DFT results

Q: What does TASK give for V_O with 2 N substituting for 2 adjacent O, near the amorphous Al2O3/amorphous InGaZnO4 interface (within non-crystalline Al2O3, 0.6 Å from interface no. 1) (remark: one site in one model; shallow levels aren't counted; a nearby site is lower; a lower state of another sort isn't counted; the defect moves or rebonds away from this site; includes a wider rearrangement of the stack)?
A: The stable charge with the Fermi level at the VBM of amorphous InGaZnO4 is 4 e and the stable charge with the Fermi level at the CBM of amorphous InGaZnO4 is 0.00 e.

Task: estimate the HSE06 hybrid DFT result for V_O–N complex near the a-SiO2/a-InGaZnO4 interface, model 2 (within non-crystalline InGaZnO4, 0.5 Å from interface no. 1) (remark: one site in one model; shallow levels aren't counted; includes a wider rearrangement of the stack; a charge that is stable in HSE06 wasn't tried in r2SCAN).
Answer: stable charge with the Fermi level at the VBM of amorphous InGaZnO4 3 e and stable charge with the Fermi level at the CBM of amorphous InGaZnO4 -1 e